crystal  space group  case  theory  remark  result
Ca₄Re₇O₂₈  C2/c  -  r2SCAN  -  heat of formation -2.17 eV atom⁻¹
CsNiPd3Te2  Amm2  -  r2SCAN  -  incompressibility 37 GPa
BaSr4O5  R-3m  (10-14) surface  HSE06, as a correction to r2SCAN+rVV10  -  HSE06 depth of the valence band maximum below the vacuum level 3.19 eV; electron affinity (EA) from the HSE06 hybrid functional -1.19 eV
Ta2FeNiGe2  P21/m  -  r2SCAN  -  maximum local magnetic moment 2.40 μ_B; μ0M 0.00 T; abs((N_↑ − N_↓)/(N_↑ + N_↓)) at EF 0.00 %; energy by which FM order is favored over the best competing order -16 meV per magnetic atom
Ac₄Be₃O₉  Amm2  -  HSEsol  -  calculated minimum direct energy gap 4.81 eV; calculated SOC-corrected band gap 4.60 eV; density ρ 7.33 g/cc; signed distance to the hull of all other phases (positive above) 92 meV per atom
AcBr3  P63/m  (23-50) surface  r2SCAN+rVV10  -  specific surface energy 0.28 J/m^2
Ta3Sn2C2  R-3m  -  r2SCAN  -  net magnetic moment μ 0.00 μB/atom
Pr₃RhTe₄  I-42d  -  HSE06  4f levels left out  calculated band gap 0.75 eV
YAg₅Te₄  P2/c  -  r2SCAN+rVV10  -  donor level depth EC − ED (hydrogenic model) 4.5 meV; effective Bohr radius of a hydrogenic donor 74.7 angstrom; ε_static (point-charge screening) 21.4
NaInN  P63/mmc  -  HSE06  -  calculated band gap 0.00 eV
Cu₂CdGeSe₃S  Cm  -  r2SCAN+rVV10  -  heat of formation -0.43 eV atom⁻¹
CdCoO3  Pnma  -  r2SCAN  -  calculated band gap 0.21 eV
Cd₂InGaGe₂N₆  P2₁  -  DD-r2SCANH with spin-orbit coupling  -  calculated band gap 1.97 eV
LiCuO₂  P-1  -  r2SCAN+U+rVV10  -  rigidity modulus 33 GPa; Young's modulus 86 GPa
RbIn4As3S2  P-4m2  -  r2SCAN+rVV10  -  net magnetic moment μ 0.00 μB/atom
HfZr₃O₈  I-42m  -  r2SCAN  -  clamped-ion permittivity ε∞ computed with the r2SCAN functional 4.99